Computed values

formula; symmetry; case; functional; result
NiCu2Li; P4/mmm; -; DFT-LDA; "stiffness matrix element C13 134.4 GPa; stiffness matrix element C33 169.2 GPa; stiffness matrix element C44 102.2 GPa; ν (Hill average) 0.335; polycrystalline longitudinal elastic wave velocity v_l 5.293 km/s; aggregate shear-wave velocity V_S 2.637 km/s"
WMoS2Se2; P-6m2; -; GFN1-xTB (tight binding); "stiffness matrix element C13 11.89 GPa; stiffness matrix element C33 78.12 GPa; stiffness matrix element C44 9.31 GPa; ν (Hill average) 0.266"
Ga3Al2InN6; P31m; -; GGA-PBEsol; "stiffness matrix element C13 97.02 GPa; stiffness matrix element C33 349.4 GPa; stiffness matrix element C44 87.15 GPa; ν (Hill average) 0.269; empirically estimated Vickers hardness 15.13 GPa; polycrystalline longitudinal elastic wave velocity v_l 7.590 km/s"
Pb2ZrTiO6; P4/mmm; -; GGA-PBEsol; "stiffness matrix element C13 106.2 GPa; stiffness matrix element C33 316.5 GPa; stiffness matrix element C44 78.03 GPa"
SnSi7; I-42m; -; DFT-LDA; "stiffness matrix element C13 57.81 GPa; stiffness matrix element C33 139.1 GPa; stiffness matrix element C44 66.70 GPa; ν (Hill average) 0.234; empirically estimated Vickers hardness 8.306 GPa; polycrystalline longitudinal elastic wave velocity v_l 7.196 km/s"
Be5S4Se; I-4m2; -; DFT-LDA; "stiffness matrix element C13 69.35 GPa; stiffness matrix element C33 168.1 GPa; stiffness matrix element C44 86.48 GPa; ν (Hill average) 0.224; polycrystalline longitudinal elastic wave velocity v_l 8.141 km/s; aggregate shear-wave velocity V_S 4.856 km/s"
delta′-NbN; P6_3/mmc; -; GGA-PBE; "stiffness matrix element C13 161.8 GPa; stiffness matrix element C33 623.8 GPa; stiffness matrix element C44 193.9 GPa"
TaRuRhAl; P4mm; -; GGA-PBEsol; "stiffness matrix element C13 201.1 GPa; stiffness matrix element C33 308.0 GPa; stiffness matrix element C44 113.0 GPa; direction-averaged Drude plasma frequency 4.954 eV; ab-plane unscreened plasma frequency 4.841 eV; ω_p ∥ c 5.174 eV"
B3AlN2P2; P3m1; -; GGA-PBEsol; "stiffness matrix element C13 57.89 GPa; stiffness matrix element C33 526.6 GPa; stiffness matrix element C44 124.2 GPa; ν (Hill average) 0.227; empirically estimated Vickers hardness 20.08 GPa; polycrystalline longitudinal elastic wave velocity v_l 10.98 km/s"
CuGaS2; P6_3/mmc; -; DFT-LDA; "stiffness matrix element C13 51.81 GPa; stiffness matrix element C33 316.0 GPa; stiffness matrix element C44 4.01 GPa; ν (Hill average) 0.382"
SnSi4C5; R3m; -; GFN1-xTB (tight binding); "stiffness matrix element C13 82.28 GPa; stiffness matrix element C33 422.9 GPa; stiffness matrix element C44 92.16 GPa"
SiZrCN; P4/mmm; -; r2SCAN meta-GGA; "stiffness matrix element C13 84.77 GPa; stiffness matrix element C33 318.8 GPa; stiffness matrix element C44 104.7 GPa; ν (Hill average) 0.205; polycrystalline longitudinal elastic wave velocity v_l 8.826 km/s; aggregate shear-wave velocity V_S 5.375 km/s"
InBN2; P-4m2; -; revPBE; "stiffness matrix element C13 129.9 GPa; stiffness matrix element C33 378.3 GPa; stiffness matrix element C44 104.7 GPa; ν (Hill average) 0.270; polycrystalline longitudinal elastic wave velocity v_l 7.351 km/s; aggregate shear-wave velocity V_S 4.126 km/s"
LiBi; P4/mmm; -; vdW-DF; "stiffness matrix element C13 19.95 GPa; stiffness matrix element C33 36.41 GPa; stiffness matrix element C44 6.24 GPa; ν (Hill average) 0.354; polycrystalline longitudinal elastic wave velocity v_l 2.508 km/s; aggregate shear-wave velocity V_S 1.193 km/s"
Mg2Zn3O5; R3m; -; PBEsol+D3; "stiffness matrix element C13 95.31 GPa; stiffness matrix element C33 218.9 GPa; stiffness matrix element C44 31.08 GPa"
Hf2S3Se; P3m1; -; PBE+D3(BJ); "stiffness matrix element C13 8.25 GPa; stiffness matrix element C33 43.53 GPa; stiffness matrix element C44 12.35 GPa; ν (Hill average) 0.209"
HfSiC2; P3m1; -; r2SCAN meta-GGA; "stiffness matrix element C13 103.0 GPa; stiffness matrix element C33 360.0 GPa; stiffness matrix element C44 21.38 GPa; ν (Hill average) 0.352"
Zn4SSeTe2; P3m1; -; GGA-PBE; "stiffness matrix element C13 28.76 GPa; stiffness matrix element C33 102.2 GPa; stiffness matrix element C44 20.21 GPa; ν (Hill average) 0.295; polycrystalline longitudinal elastic wave velocity v_l 4.024 km/s; aggregate shear-wave velocity V_S 2.169 km/s"
CdZnS2; P3m1; -; PBEsol+D3; "stiffness matrix element C13 56.94 GPa; stiffness matrix element C33 135.0 GPa; stiffness matrix element C44 20.28 GPa; ν (Hill average) 0.363; polycrystalline longitudinal elastic wave velocity v_l 4.826 km/s; aggregate shear-wave velocity V_S 2.240 km/s"
K3SI; R3; -; PBE+D3(BJ); "stiffness matrix element C13 10.14 GPa; stiffness matrix element C33 16.08 GPa; stiffness matrix element C44 8.23 GPa; ν (Hill average) 0.318; polycrystalline longitudinal elastic wave velocity v_l 3.040 km/s; aggregate shear-wave velocity V_S 1.571 km/s"
LiZnAlF6; P312; -; PW91; "stiffness matrix element C13 59.26 GPa; stiffness matrix element C33 139.7 GPa; stiffness matrix element C44 41.93 GPa; ν (Hill average) 0.292; polycrystalline longitudinal elastic wave velocity v_l 6.113 km/s; aggregate shear-wave velocity V_S 3.314 km/s"
Al5P4As; I-4; -; GGA-PBEsol; "stiffness matrix element C13 63.93 GPa; stiffness matrix element C33 123.8 GPa; stiffness matrix element C44 57.93 GPa; ν (Hill average) 0.275; empirically estimated Vickers hardness 6.710 GPa; polycrystalline longitudinal elastic wave velocity v_l 7.352 km/s"
In2Ga3AlN6; P3m1; -; GGA-PBEsol; "stiffness matrix element C13 88.91 GPa; stiffness matrix element C33 352.7 GPa; stiffness matrix element C44 66.05 GPa; ν (Hill average) 0.292; empirically estimated Vickers hardness 12.10 GPa; polycrystalline longitudinal elastic wave velocity v_l 6.709 km/s"
WTaC2; P4/mmm; in the unit cell of NbTaC2; GGA-PBE; "stiffness matrix element C13 110.8 GPa; stiffness matrix element C33 666.4 GPa; stiffness matrix element C44 154.9 GPa; ν (Hill average) 0.242; polycrystalline longitudinal elastic wave velocity v_l 6.151 km/s; aggregate shear-wave velocity V_S 3.590 km/s"
WNb3; P4/mmm; on the lattice of WMo3; GGA-PBEsol; "stiffness matrix element C13 239.6 GPa; stiffness matrix element C33 435.0 GPa; stiffness matrix element C44 48.29 GPa; ν (Hill average) 0.401; polycrystalline longitudinal elastic wave velocity v_l 5.588 km/s; aggregate shear-wave velocity V_S 2.273 km/s"
RbKH2; P4/mmm; -; GGA-PBE; "stiffness matrix element C13 5.75 GPa; stiffness matrix element C33 26.72 GPa; stiffness matrix element C44 8.89 GPa; ν (Hill average) 0.201; polycrystalline longitudinal elastic wave velocity v_l 3.499 km/s; aggregate shear-wave velocity V_S 2.141 km/s"
TaCu; P4/mmm; -; r2SCAN meta-GGA; "stiffness matrix element C13 148.8 GPa; stiffness matrix element C33 260.6 GPa; stiffness matrix element C44 104.9 GPa; ν (Hill average) 0.365; polycrystalline longitudinal elastic wave velocity v_l 4.399 km/s; aggregate shear-wave velocity V_S 2.029 km/s"
KHfPBr2; P-6m2; -; PW91; "stiffness matrix element C13 16.88 GPa; stiffness matrix element C33 71.75 GPa; stiffness matrix element C44 17.37 GPa; ν (Hill average) 0.398"
Al4Se3S; P3m1; -; PBEsol+D3; "stiffness matrix element C13 14.54 GPa; stiffness matrix element C33 45.04 GPa; stiffness matrix element C44 11.78 GPa"
PdMg; P4/mmm; -; WC; "stiffness matrix element C13 97.26 GPa; stiffness matrix element C33 115.1 GPa; stiffness matrix element C44 69.09 GPa; ν (Hill average) 0.343; polycrystalline longitudinal elastic wave velocity v_l 4.684 km/s; aggregate shear-wave velocity V_S 2.288 km/s"
GaIn2AlO6; R3; -; GGA-PBEsol; "stiffness matrix element C13 118.1 GPa; stiffness matrix element C33 292.0 GPa; stiffness matrix element C44 74.64 GPa; ν (Hill average) 0.314; polycrystalline longitudinal elastic wave velocity v_l 6.853 km/s; aggregate shear-wave velocity V_S 3.572 km/s"
CdHgI4; P-4m2; -; PBE+D3(BJ); "stiffness matrix element C13 10.62 GPa; stiffness matrix element C33 15.15 GPa; stiffness matrix element C44 6.90 GPa"